First-principles data

We ran GGA-PBEsol on the neutral point defect Si_i in NpSi2 [C2/c, monoclinic] (supercell of 24 atoms) and found that its electronic DOS in a window of about ±0.4 eV centered on the Fermi energy is 1.731 states/eV per atom, its spin polarisation of the electronic states near the Fermi level is 3.28 %, its net spin magnetic moment per cell is 0.652 Bohr magnetons and its largest single-site spin moment (m_max) is 3.336 Bohr magnetons. We ran mBEEF on the neutral point defect V_Rh (site 3 of 3) in B6Rh8Sr3 [Fmmm, orthorhombic] (34-atom cell, chemical potentials of the pure elements) (remark: doubtful: it includes the strain energy of another functional's geometry) and found that its E_f is 2.97 eV. We ran GGA-PBEsol on CSiZr2(100) surface [Pmn21, orthorhombic] (d_slab = 4.8 Å) and found that its surface energy γ is 2.10 J/m². When BaCl4Pd(010) surface [Pbcn, orthorhombic] (d_slab = 6.2 Å) is calculated with HISS, the computed minimum vertical band gap is 3.975 eV. When the point defect Hf_Sn in ilmenite CdO3Sn (sublattice concentration 1/8) is calculated with RS-DDH, the computed max. energy gap near EF is 3.542 eV and the computed energy gap between occupied and unoccupied states is 3.542 eV. Experimentally, undoped CdO3Sn (ilmenite, R-3) has a band gap of 3.07 eV. When AsBiLa4Se2 [P2/m, monoclinic] is calculated with HSE, the electronic DOS in a window of about ±0.4 eV centered on the Fermi energy is 0.360 states/eV per atom. We ran r²SCAN on a (110) surface slab of CHfSiZr (around 12 Å in thickness, indices relative to the ordered structure's axes, outermost Si exchanged for Ti) (remark: doubtful) and found that its work function Φ is 3.28 eV. We ran HSE12s on CaLa5 [P4/mmm, tetragonal] and found that its electronic DOS in a window of about ±0.4 eV centered on the Fermi energy is 1.325 states/eV per atom.